Simulation summary

Ca2Cu2Mg in P-3m1, Pb on the Mg site (PbMg), 1 in 6 by DFT-HSE06 => substitution energy E_sub -0.2 eV
thortveitite-type As2Ca2O7, Ge on the As site (GeAs), 1 in 6 by r2SCAN+D3(BJ) (remark: doubtful: it includes the strain energy of another functional's geometry) => substitution energy E_sub 1.2 eV
alpha-PbO2-type SnO2 in Pbcn, Lu substituting for Sn, 1 in 8 by r2SCAN+rVV10 => substitution energy E_sub -2.5 eV
NbSe2Br2 in C2/m, Te substituting for Se (site 1 of 2), 1 in 20 by SevenNet-0+D3(BJ) (machine-learned potential) => substitution energy E_sub 0.4 eV